Computed values

Q: What does GGA-PBE give for Ti4C3N (space group R-3m)?
A: The D(E) averaged from about 0.2 eV below to about 0.2 eV above EF is 0.210 states/eV per atom.

Task: estimate the LAK result for La2FeAlO6 (space group P4/mmm, tetragonal).
Answer: D(E) averaged from about 0.2 eV below to about 0.2 eV above EF 0.240 states/eV per atom and spin polarization ratio near the Fermi energy -47.80 %

Q: What does AM05 give for TiTaAl6 (space group Cmmm, orthorhombic)?
A: The D(E) averaged from about 0.2 eV below to about 0.2 eV above EF is 0.290 states/eV per atom.

Task: estimate the WC result for TiTaNi4 (space group F-43m).
Answer: D(E) averaged from about 0.2 eV below to about 0.2 eV above EF 1.405 states/eV per atom and largest on-site spin moment 0.000 μ_B

Task: estimate the LAK result for GeSn5 (space group P3m1, trigonal) (-1.5% uniaxial strain along [0001]).
Answer: D(E) averaged from about 0.2 eV below to about 0.2 eV above EF 0.044 states/eV per atom

Task: estimate the WC result for Pb5C3Ge2 (space group P3m1) (at 1.5 GPa).
Answer: D(E) averaged from about 0.2 eV below to about 0.2 eV above EF 0.211 states/eV per atom

Q: What does GGA-PBE give for VWN2Se2 (space group P4/mmm, tetragonal) (-1.5% biaxial strain in the (001) plane) (remark: doubtful: the average over energy may be far from the value at the Fermi level itself, and can even change the other way)?
A: The D(E) averaged from about 0.2 eV below to about 0.2 eV above EF is 0.650 states/eV per atom and the spin polarization ratio near the Fermi energy is 21.62 %.

Task: estimate the DFT-LDA result for BaZrIn6 (space group P4/mmm) (+1% uniaxial strain along [001]).
Answer: D(E) averaged from about 0.2 eV below to about 0.2 eV above EF 0.479 states/eV per atom

Task: estimate the GGA-PBEsol result for PtCoGeSi (space group Pm, monoclinic) (+3% biaxial strain in the (100) plane).
Answer: D(E) averaged from about 0.2 eV below to about 0.2 eV above EF 0.198 states/eV per atom, total energy per atom referenced to zero strain 19.53 meV atom⁻¹ and average in-plane stress (tensile positive) 7.644 GPa

Q: What does r²SCAN give for ZrMoN2 (space group P-6m2, hexagonal) (+1% biaxial strain in the (0001) plane)?
A: The D(E) averaged from about 0.2 eV below to about 0.2 eV above EF is 0.483 states/eV per atom and the avg. Fermi velocity vF is 2.835 10⁵ m/s.

Task: estimate the rSCAN result for CaIn2Si2 (space group P4mm, tetragonal) (-1% biaxial strain in the (001) plane) (remark: doubtful).
Answer: D(E) averaged from about 0.2 eV below to about 0.2 eV above EF 0.135 states/eV per atom

Q: What does GGA-PBE give for rock-salt indium mononitride (space group Fm-3m, cubic) (+0.75% biaxial strain in the (001) plane) (remark: doubtful)?
A: The D(E) averaged from about 0.2 eV below to about 0.2 eV above EF is 0.019 states/eV per atom.

Task: estimate the GGA-PBE result for BaNi2As2 (space group C2/m).
Answer: D(E) averaged from about 0.2 eV below to about 0.2 eV above EF 0.701 states/eV per atom

Q: What does GGA-PBE give for Mn6AlSi (space group Pm-3, cubic) (on the lattice of Mo6AlSi) (remark: doubtful)?
A: The D(E) averaged from about 0.2 eV below to about 0.2 eV above EF is 1.184 states/eV per atom.

Task: estimate the r2SCAN+D3(BJ) result for Li4CaHgSn2 (space group R-3m).
Answer: D(E) averaged from about 0.2 eV below to about 0.2 eV above EF 0.315 states/eV per atom

Q: What does rev-vdW-DF2 give for PdAuBi8 (space group C222, orthorhombic) (-3% biaxial strain in the (100) plane)?
A: The D(E) averaged from about 0.2 eV below to about 0.2 eV above EF is 0.571 states/eV per atom.

Q: What does GGA-PBEsol give for BaNiS2 (space group P4/nmm, tetragonal) (+2% uniaxial strain along [001])?
A: The D(E) averaged from about 0.2 eV below to about 0.2 eV above EF is 0.509 states/eV per atom.

Task: estimate the DFT-LDA result for SnSi4C3Ge2 (space group R3m, rhombohedral) (at 2 GPa).
Answer: D(E) averaged from about 0.2 eV below to about 0.2 eV above EF 0.131 states/eV per atom

Q: What does GGA-PBEsol give for In2S (diindium sulfide) (space group Pn-3m, cubic) (remark: doubtful)?
A: The D(E) averaged from about 0.2 eV below to about 0.2 eV above EF is 0.988 states/eV per atom.

Q: What does DFT-LDA give for HFeSe2 (space group Cmcm, orthorhombic)?
A: The D(E) averaged from about 0.2 eV below to about 0.2 eV above EF is 0.777 states/eV per atom, the spin polarization ratio near the Fermi energy is -56.70 % and the largest on-site spin moment is 1.028 μ_B.

Q: What does GGA-PBE give for Fe6GaBi (space group P-6m2, hexagonal) (spins ferromagnetic)?
A: The D(E) averaged from about 0.2 eV below to about 0.2 eV above EF is 0.671 states/eV per atom, the spin polarization ratio near the Fermi energy is -1.84 % and the largest on-site spin moment is 2.210 μ_B.

Experiment gives unstrained Co2MnGa (L21, Fm-3m) an ordered moment of 3 μB (for Mn).
Task: estimate the GGA-PBEsol result for Heusler Co2MnGa (+4.5% uniaxial strain along [110]).
Answer: D(E) averaged from about 0.2 eV below to about 0.2 eV above EF 0.590 states/eV per atom, avg. Fermi velocity vF 1.893 10⁵ m/s, spin polarization ratio near the Fermi energy 70.58 %, largest on-site spin moment 2.587 μ_B, total energy per atom referenced to zero strain 17.99 meV atom⁻¹ and axial stress under uniaxial loading (tensile positive) 11.76 GPa

Q: What does AM05 give for TiTaW6 (space group Pmmm) (-0.8% biaxial strain in the (001) plane)?
A: The D(E) averaged from about 0.2 eV below to about 0.2 eV above EF is 0.499 states/eV per atom.

Q: What does r²SCAN give for TiMo3N4 (space group P2/m, monoclinic)?
A: The D(E) averaged from about 0.2 eV below to about 0.2 eV above EF is 0.420 states/eV per atom.